Simulation summary

underdense amorphous InGaZnO$_{4}$ of density 5.53 g/cm³, Ga atom (bonded to 4 O; 3.85 Å from the defect) (the lower in coupling of 2 such) at interstitial H (charge -1; as a hydroxyl; nearest metals Ga at 2.4 Å, Ga at 2.5 Å, Zn at 2.5 Å, Zn at 2.7 Å and In at 2.9 Å); LAK on r2SCAN geometries (remark: such values missed their lab check; a learned potential made the glass; metals trap two of the electrons, and in HSE06 such forms are almost never as stable as charge +1; includes a lasting rearrangement of the glass); quadrupole coupling C_Q of ⁷¹Ga 12.4 MHz
amorphous 4:2:3 indium-gallium-zinc oxide, Ga atom (bonded to 4 O at 1.83 to 1.92 Å), pristine structure from quench run 6; LAK on r2SCAN geometries (remark: such values missed their lab check; a learned potential made the glass); quadrupole coupling C_Q of ⁷¹Ga 20.4 MHz
amorphous 2:2:1 indium-gallium-zinc oxide, Ga atom (bonded to 5 O; 3.58 Å from the defect) at interstitial H (charge -1; as a hydroxyl; nearest metals Ga at 2.4 Å, In at 2.6 Å, In at 2.7 Å, In at 3.2 Å and In at 3.2 Å); r2SCAN (remark: such values missed their lab check; a learned potential made the glass; metals trap two of the electrons, and in HSE06 such forms are almost never as stable as charge +1; includes a lasting rearrangement of the glass); quadrupole coupling C_Q of ⁷¹Ga 8.4 MHz; field-gradient asymmetry η 0.75
amorphous Ga-Zn oxide (Ga:Zn = 5:1), Ga atom (bonded to 4 O; 2.40 Å from the defect) at interstitial H (charge -1; as a hydroxyl; nearest metals Ga at 2.4 Å, Ga at 2.6 Å, Ga at 2.6 Å, Ga at 2.8 Å and Zn at 2.8 Å); LAK on r2SCAN geometries (remark: such values missed their lab check; a learned potential made the glass; it may ionize in a larger cell; metals trap two of the electrons, and in HSE06 such forms are almost never as stable as charge +1; includes a lasting rearrangement of the glass); quadrupole coupling C_Q of ⁷¹Ga 7.9 MHz
amorphous 3:2:1 indium-gallium-zinc oxide, Ga atom (bonded to 6 O; 2.44 Å from the defect) at interstitial H (charge +1; as a hydroxyl; nearest metals Ga at 2.4 Å, In at 2.6 Å, Zn at 2.6 Å, Ga at 2.8 Å and In at 3.1 Å); HSE06 on r2SCAN geometries (remark: such values missed their lab check; a learned potential made the glass); quadrupole coupling C_Q of ⁷¹Ga 6.8 MHz
amorphous Ga$_{2}$O$_{3}$, Ga atom (bonded to 5 O; 2.54 Å from the defect) at interstitial H (charge -1; as a hydroxyl; nearest metals Ga at 2.4 Å, Ga at 2.4 Å, Ga at 2.5 Å, Ga at 2.8 Å and Ga at 3.2 Å); HSE06 on r2SCAN geometries (remark: such values missed their lab check; a learned potential made the glass; metals trap two of the electrons, and in HSE06 such forms are almost never as stable as charge +1; includes a lasting rearrangement of the glass); quadrupole coupling C_Q of ⁷¹Ga 14.6 MHz
amorphous In-Ga-Zn oxide (In:Ga:Zn = 10:1:1), Ga atom (bonded to 4 O; 3.60 Å from the defect) at an O vacancy (charge +2; the missing O was bonded to 3 In; nearest metals In at 2.3 Å, In at 2.5 Å, In at 3.0 Å, In at 3.2 Å and In at 3.5 Å); LAK on r2SCAN geometries (remark: such values missed their lab check; a learned potential made the glass); quadrupole coupling C_Q of ⁷¹Ga 16.1 MHz
amorphous ternary oxide containing indium and gallium in a mole ratio of 1 to 5, Ga atom (bonded to 4 O; 3.71 Å from the defect) at interstitial H (charge +1; as a hydroxyl; nearest metals Ga at 2.4 Å, Ga at 2.5 Å, In at 2.7 Å, Ga at 2.8 Å and Ga at 3.0 Å); LAK on r2SCAN geometries (remark: such values missed their lab check; a learned potential made the glass); quadrupole coupling C_Q of ⁷¹Ga -12.8 MHz
amorphous ternary oxide containing gallium and zinc in a mole ratio of 2 to 1, Ga atom (bonded to 4 O; 3.51 Å from the defect) at interstitial H (charge -1; as H on metal; nearest metals Ga at 1.6 Å, Zn at 1.8 Å, Ga at 2.9 Å, Ga at 3.2 Å and Zn at 3.2 Å); r2SCAN (remark: such values missed their lab check; a learned potential made the glass; usually not the lowest form at this charge; includes a lasting rearrangement of the glass); quadrupole coupling C_Q of ⁷¹Ga 11.9 MHz; field-gradient asymmetry η 0.45
amorphous ternary oxide containing indium and gallium in a mole ratio of 3 to 1, Ga atom (bonded to 4 O at 1.81 to 1.89 Å) (the higher in coupling of 2 such), pristine structure from quench run 1; LAK on r2SCAN geometries (remark: such values missed their lab check; a learned potential made the glass); quadrupole coupling C_Q of ⁷¹Ga 18.9 MHz
amorphous In-Ga-Zn oxide (In:Ga:Zn = 1:2:1), Ga atom (bonded to 5 O; 1.96 Å from the defect) at an O vacancy (charge +2; the missing O was bonded to 3 Ga; nearest metals Ga at 2.0 Å, Ga at 2.1 Å, Ga at 2.2 Å, Zn at 2.7 Å and Zn at 3.1 Å); HSE06 on r2SCAN geometries (remark: such values missed their lab check; a learned potential made the glass); quadrupole coupling C_Q of ⁷¹Ga 20.7 MHz
amorphous 1:3:2 indium-gallium-zinc oxide, Ga atom (bonded to 5 O at 1.83 to 2.34 Å), pristine structure from quench run 4; LAK on r2SCAN geometries (remark: such values missed their lab check; a learned potential made the glass); quadrupole coupling C_Q of ⁷¹Ga 22.7 MHz
amorphous In-Ga-Zn oxide (In:Ga:Zn = 3:1:2), Ga atom (bonded to 4 O; 3.50 Å from the defect) at an O vacancy holding two H (charge +2; as one H on metal and a hydroxyl; the missing O was bonded to 2 In and 1 Ga; nearest metals Ga at 1.8 Å, In at 2.2 Å, In at 2.4 Å, Ga at 3.4 Å and Zn at 3.5 Å); r2SCAN (remark: such values missed their lab check; a learned potential made the glass; the sign means little, as η is near 1); quadrupole coupling C_Q of ⁷¹Ga 11.1 MHz; field-gradient asymmetry η 0.97
amorphous In-Ga-Zn oxide (In:Ga:Zn = 2:1:1), Ga atom (bonded to 4 O; 3.53 Å from the defect) at interstitial H (charge +1; as a hydroxyl; nearest metals Zn at 2.2 Å, Ga at 2.4 Å, Zn at 2.4 Å, In at 2.6 Å and In at 2.8 Å); r2SCAN (remark: such values missed their lab check; a learned potential made the glass); quadrupole coupling C_Q of ⁷¹Ga 20.7 MHz; field-gradient asymmetry η 0.49
amorphous 1:1:4 indium-gallium-zinc oxide, Ga atom (with a share of the trapped electrons; neighbours O at 1.88, 1.92 and 2.00 Å; nearest metal In at 2.82 Å; 1.39 Å from the defect) at an O vacancy (charge 0; the missing O was bonded to 1 In, 1 Ga and 1 Zn; nearest metals Ga at 1.4 Å, In at 1.8 Å, Zn at 2.5 Å, In at 3.5 Å and In at 3.5 Å); LAK on r2SCAN geometries (remark: such values missed their lab check; a learned potential made the glass); quadrupole coupling C_Q of ⁷¹Ga 22.0 MHz; field-gradient asymmetry η 0.47
amorphous ternary oxide containing gallium and zinc in a mole ratio of 1 to 1, Ga atom (bonded to 4 O; 2.50 Å from the defect) at interstitial H (charge +1; as a hydroxyl; nearest metals Ga at 2.4 Å, Ga at 2.5 Å, Ga at 2.5 Å, Zn at 2.6 Å and Zn at 2.7 Å); LAK on r2SCAN geometries (remark: such values missed their lab check; a learned potential made the glass; the sign means little, as η is near 1); quadrupole coupling C_Q of ⁷¹Ga 12.3 MHz
amorphous 2:1:2 indium-gallium-zinc oxide, Ga atom (bonded to 4 O; to 5 O without the defect; 2.08 Å from the defect) at an O vacancy (charge +2; the missing O was bonded to 2 In, 1 Ga and 1 Zn; nearest metals Ga at 2.1 Å, Zn at 2.4 Å, In at 2.4 Å, In at 2.6 Å and Ga at 3.2 Å); r2SCAN (remark: such values missed their lab check; a learned potential made the glass; the sign means little, as η is near 1); quadrupole coupling C_Q of ⁷¹Ga -21.4 MHz; field-gradient asymmetry η 0.90
amorphous ternary oxide containing indium and gallium in a mole ratio of 1 to 1, Ga atom (bonded to 4 O; 3.48 Å from the defect) at an O vacancy holding one H (charge -1; as H on metal; the missing O was bonded to 3 In; nearest metals In at 1.7 Å, In at 1.9 Å, In at 2.4 Å, Ga at 3.4 Å and In at 3.4 Å); LAK on r2SCAN geometries (remark: such values missed their lab check; a learned potential made the glass; metals trap two of the electrons, and in HSE06 such forms are almost never as stable as charge +1); quadrupole coupling C_Q of ⁷¹Ga 21.9 MHz
amorphous In-Ga oxide (In:Ga = 1:2), Ga atom (bonded to 4 O; 3.97 Å from the defect) at an O vacancy (charge +2; the missing O was bonded to 2 In and 2 Ga; nearest metals In at 2.1 Å, Ga at 2.4 Å, Ga at 2.5 Å, In at 2.5 Å and Ga at 3.6 Å); r2SCAN (remark: such values missed their lab check; a learned potential made the glass); quadrupole coupling C_Q of ⁷¹Ga 18.9 MHz; field-gradient asymmetry η 0.55
amorphous 2:3:1 indium-gallium-zinc oxide, Ga atom (bonded to 4 O; 3.73 Å from the defect) at interstitial H (charge +1; as a hydroxyl; nearest metals Ga at 2.4 Å, In at 2.6 Å, In at 2.9 Å, Zn at 3.0 Å and Ga at 3.1 Å); r2SCAN (remark: such values missed their lab check; a learned potential made the glass; includes a lasting rearrangement of the glass); quadrupole coupling C_Q of ⁷¹Ga -20.1 MHz; field-gradient asymmetry η 0.57
amorphous 1:4:1 indium-gallium-zinc oxide, Ga atom (bonded to 5 O at 1.85 to 2.12 Å), pristine structure from quench run 2; r2SCAN (remark: such values missed their lab check; a learned potential made the glass); quadrupole coupling C_Q of ⁷¹Ga 10.8 MHz; field-gradient asymmetry η 0.18
amorphous ternary oxide containing indium and gallium in a mole ratio of 2 to 1, Ga atom (bonded to 4 O; to 5 O without the defect; 2.07 Å from the defect) at an O vacancy (charge +2; the missing O was bonded to 3 In and 1 Ga; nearest metals Ga at 2.1 Å, In at 2.4 Å, In at 2.6 Å, Ga at 3.2 Å and In at 3.3 Å); HSE06 on r2SCAN geometries (remark: such values missed their lab check; a learned potential made the glass); quadrupole coupling C_Q of ⁷¹Ga -13.0 MHz
amorphous 1:1:2 indium-gallium-zinc oxide, Ga atom (bonded to 4 O; 3.95 Å from the defect) at an O vacancy holding one H (charge +1; as H on metal; the missing O was bonded to 2 Ga and 1 Zn; nearest metals Ga at 1.8 Å, Ga at 2.1 Å, Ga at 3.2 Å, Zn at 3.4 Å and Zn at 3.4 Å); r2SCAN (remark: such values missed their lab check; a learned potential made the glass; includes a lasting rearrangement of the glass); quadrupole coupling C_Q of ⁷¹Ga -24.8 MHz; field-gradient asymmetry η 0.50